cluster of 4 Ir atoms on α-cristobalite SiO₂(101) terminated by 2.4 OSi(CH3)3 and 2.4 OH groups per square nanometer, unreacted with the surface | r²SCAN+rVV10 (remark: this method missed its lab check; may include a change of the surface itself; an atom lies within the surface; rests on an intact structure that is metastable against reacting with the surface; the flat form isn't level) | energy difference between heaped or upright and flat-lying structures (former minus latter) 0.33 eV